DFT results

At the r2SCAN level, an In atom (bonded to 5 O at 2.05 to 2.24 Å) in a-InGaZnO4 (defect-free, melt-quenched sample 1) (remark: such values missed their lab check, which had only other elements; a learned potential made the glass) shows a quadrupole coupling C_Q of ¹¹⁵In of 251 MHz and a field-gradient asymmetry η of 0.85.

According to r2SCAN+rVV10, wurtzite-type GaN with zinc substituted on 12.5% and tungsten on 4.17% of the cation sites (zero pressure, one Ga40Zn6W2N48 SQS) (remark: not checked against measurements) has a longitudinal sound speed along c at open circuit of 7.47 km/s.

According to r2SCAN, an In atom (neighbours O at 2.12, 2.12, 2.12, 2.22, 2.22 and 2.33 Å; nearest metal Ga at 3.03 Å; 4.39 Å from the defect) at an O vacancy (charge +1; the missing O was bonded to 2 In, 1 Ga and 1 Zn; nearest metals Ga at 1.8 Å, In at 2.2 Å, In at 2.6 Å, Zn at 2.7 Å and Ga at 3.7 Å) in amorphous In-Ga-Zn oxide (In:Ga:Zn = 3:1:2) (remark: a learned potential made the glass; it may ionize in a larger cell; this form is never the stable one in HSE06) has a net s spin on the atom (in its PAW sphere) of 0.005 electrons, a net p spin on the atom (in its PAW sphere) of 0.001 electrons and a net d spin on the atom (in its PAW sphere) of 0.000 electrons.

According to rev-vdW-DF2, AlBr* + * → Al* + Br* on Mo(321), with * a surface site (remark: this method missed its lab check) has an activation barrier from the adsorbed reactant of 0.06 eV and an energy of the transition state relative to the gas-phase reactant of -3.73 eV.

At the DD-PBE0 + transition-state theory with r2SCAN prefactors level, interstitial H in non-crystalline Ga-Zn oxide of metal ratio Ga:Zn = 1:2 (number of atoms: 156, sample index: 4) (remark: a learned potential made the glass; the activation energy is too high, to judge by measurements) shows an activation energy of the defect's diffusivity (charge +1, 100 to 400 °C) of 1.32 eV and a log10 of the diffusivity's Arrhenius prefactor in cm²/s (charge +1, 100 to 400 °C) of -1.5.

At the r2SCAN on HSE06 geometries level, Co at a substitutional site (CoSi) in diamond cubic Si (charge -2, spin 3/2, about Td symmetry, nucleus: Si with 4 Si at 2.35 to 2.36 Å, 7.71 Å from the atom with the most spin, mean of 12 alike) (remark: sensitive to the k-mesh) shows a net spin on the atom (in its Voronoi cell) of 0.007 electrons.

According to B2GP-PLYP-D3(BJ)//ωB97X-D3(BJ), dissociative electron ionisation of isolated YCl3(AsH3) (products: YCl3, AsH3⁺, 2 e⁻) (remark: not checked against measurements) has a thermochemical threshold energy at 0 K of 10.53 eV.

At the r2SCAN level, TiN (Fm-3m) (in biaxial tension in (100), equal strains in the plane, free along its normal) (remark: past the first instability in r2SCAN) shows a distance between the Ti-N neighbours that the load stretches most (at 6% biaxial strain) of 2.243 Å, a distance between the Ti-N neighbours that the load stretches most (at 8% biaxial strain) of 2.285 Å, a distance between the Ti-N neighbours that the load stretches most (at 10% biaxial strain) of 2.327 Å, a distance between the Ti-N neighbours that the load stretches most (at 12% biaxial strain) of 2.370 Å, a distance between the Ti-N neighbours that the load stretches most (at 14% biaxial strain) of 2.412 Å and a distance between the Ti-N neighbours that the load stretches most (at 16% biaxial strain) of 2.454 Å.